compound & symmetry & theory & result \\
\hline
Ta5Nb4Fe intermetallic & #123 & DFT-r2SCAN & minimum Ta–Fe interatomic distance 2.74 Å; minimum Ta–Nb interatomic distance 2.83 Å \\
magnesium cadmium oxide (MgCdO2) & #59 & DFT-r2SCAN & minimum Mg–O interatomic distance 2.09 Å; minimum Cd–O interatomic distance 2.25 Å \\
C7H16ClNO4 & #4 & r2SCAN+rVV10 & minimum H–O interatomic distance 0.98 Å; minimum H–N interatomic distance 1.03 Å; minimum C–H interatomic distance 1.09 Å; minimum H–Cl interatomic distance 2.09 Å \\
Ba7In4 intermetallic & #187 & DFT-r2SCAN & NN In–In separation 3.10 Å; minimum Ba–In interatomic distance 3.35 Å; NN Ba–Ba separation 3.94 Å \\
potassium lanthanum holmium telluride (K3La2HoTe6) & #12 & r2SCAN+rVV10 & minimum Ho–Te interatomic distance 3.10 Å; minimum La–Te interatomic distance 3.23 Å; minimum K–Te interatomic distance 3.47 Å \\
C20H14Cl2N2 & P-1 & r2SCAN+rVV10 & minimum C–H interatomic distance 1.08 Å; minimum C–N interatomic distance 1.32 Å; NN C–C separation 1.39 Å; minimum C–Cl interatomic distance 1.74 Å \\
lithium platinum sulfide (Li2Pt3S4) & #14 & DFT-r2SCAN & minimum Pt–S interatomic distance 2.33 Å; minimum Li–S interatomic distance 2.50 Å \\
LaAu9Sn2 & R-3m & DFT-r2SCAN & NN Au–Au separation 2.79 Å; minimum Au–Sn interatomic distance 3.18 Å; minimum La–Au interatomic distance 3.25 Å \\
gadolinium scandium bromide (GdScBr6) & #5 & r2SCAN+rVV10 & minimum Sc–Br interatomic distance 2.65 Å; minimum Gd–Br interatomic distance 2.81 Å \\
ZrMnGe2 & Pbam & DFT-r2SCAN & NN Ge–Ge separation 2.48 Å; minimum Mn–Ge interatomic distance 2.48 Å; minimum Zr–Ge interatomic distance 2.76 Å \\
copper iron indium selenide (Cu2FeInSe4) & #121 & DFT-r2SCAN & minimum Cu–Se interatomic distance 2.41 Å; minimum Fe–Se interatomic distance 2.41 Å; minimum In–Se interatomic distance 2.61 Å \\
potassium lithium cadmium oxide (KLiCd3O4) & #8 & DFT-r2SCAN & minimum Li–O interatomic distance 1.96 Å; minimum Cd–O interatomic distance 2.14 Å; minimum K–O interatomic distance 2.78 Å \\
YbFe4Al8 intermetallic & #139 & DFT-r2SCAN & NN Fe–Fe separation 2.50 Å; minimum Fe–Al interatomic distance 2.52 Å; minimum Yb–Al interatomic distance 2.95 Å \\
CuAgAu2 intermetallic & #123 & DFT-r2SCAN & minimum Ag–Au interatomic distance 2.82 Å; minimum Cu–Au interatomic distance 2.82 Å \\
francium copper chloride (Fr2Cu2Cl5) & #74 & r2SCAN+rVV10 & minimum Cu–Cl interatomic distance 2.20 Å; minimum Fr–Cl interatomic distance 3.39 Å \\
cesium cobalt chloride (CsCo4Cl8) & #143 & r2SCAN+U+rVV10 & minimum Co–Cl interatomic distance 2.26 Å; minimum Cs–Cl interatomic distance 3.66 Å \\